Computed values

crystal  space group  case  method  result
chromium tantalate (CrTaO4)  No. 31  -  HSEsol  total magnetic moment per atom 0.5 μ_B/atom
MgLaTiO4  I4mm  -  DFT-r2SCAN  ΔH_f -2.9 eV/atom
Al2AsPO8  No. 16  -2.4% biaxial strain in the (100) plane, other dimensions held  SevenNet-0+D3(BJ) (machine-learned potential)  strain energy per atom 5.729 meV atom⁻¹; avg. in-plane stress (+ = tension) -2.797 GPa
Mg2ScTa  Pmm2  +1% biaxial strain in the (001) plane  MACE-MPA-0 (machine-learned potential)  average volume per atom 21 Å³/atom